We ran r2SCAN+rVV10 on a neutral O atom on P's site in InP(001) 2×2 surface under H coverage (one hydrogen bonded to each dimer, in-plane cell area 1.39 nm²) (remark: this method missed its lab check; includes a rearrangement of the surface; the dopant has lost some of that site's bonds) and found that its segregation energy from the ninth atomic layer to the top atomic layer (a covered site) (negative if favourable) is -0.91 eV.